DFT results

When Ba₂CuZn (Amm2, orthorhombic) is calculated with MACE-MPA-0 (machine-learned potential) (remark: without LO-TO splitting), the highest zone-center phonon frequency is 125 cm⁻¹.
When Ni2Cu (C2/c) is calculated with DFT-HSE06 (remark: doubtful: the cells may be in different spin or electronic states, so their differences needn't come from the stated change), the density of states within about 0.2 eV of the Fermi level is 0.306 states/eV per atom, the spin polarisation near the Fermi level is -23.67 % and the largest spin moment on one atom is 0.925 μB.
We ran DFT-PBEsol on Co₆GaGeNb₄ (P6̄m2, hexagonal) and found that its density of states within about 0.4 eV of the Fermi level is 1.214 states/eV per atom.
When a neutral oxygen vacancy (next to 3 Mg and 1 Si) in Mg₄O₈SiSn (C2/m, monoclinic) (28-atom supercell) is calculated with DD-RSH-CAM+SOC, the calculated widest gap near the Fermi level is 3.133 eV and the calculated gap between filled and empty levels is 2.962 eV.